Calculated properties

Task: estimate the r2SCAN+DMFT at 600 K with a fixed double counting, paramagnetic result for Fe5PbY12 in Immm, #71 (double counting: fixed, bands: r2scan, kelvin: 600).
Answer: paramagnet's gap by DMFT 0.0 eV, mass enhancement by DMFT 1.29, electronic heat capacity coefficient γ by DMFT, per formula unit 67.3 mJ/(mol K²), paramagnet's largest lasting local moment along one axis by DMFT 0.45 μB and largest instantaneous local moment along one axis by DMFT 1.76 μB

Q: What does r2SCAN give for AuGaIn2O5 in P6_3/mmc, #194?
A: The magnetic moment is 0.00 μB/atom.

Task: estimate the r2SCAN+rVV10 result for K3P11 in Pbcn, #60.
Answer: bulk modulus 16 GPa

Q: What does r2SCAN+U+rVV10 give for CoNiO3 in R3c, #161?
A: The formation energy is -1.05 eV/atom.

Task: estimate the PBEsol result for the (110) surface plane of Co3Si in Cmcm, #63.
Answer: surface energy 2.46 J/m2

Q: What does r2SCAN+rVV10 give for Ga2SiTe5 in Cc, #9?
A: The density is 5.29 g/cm³, the energy above competing phases is 23 meV/atom and the cohesive energy is 3.17 eV/atom.

Q: What does r2SCAN+rVV10 give for Ag2CuO4Sb in P1, #1 (remark: the magnetic order is undecided)?
A: The magnetic moment is 0.07 μB/atom.

Q: What does r2SCAN+rVV10 give for Sb3Te5 in R-3m, #166?
A: The volume is 32.0 Å³/atom.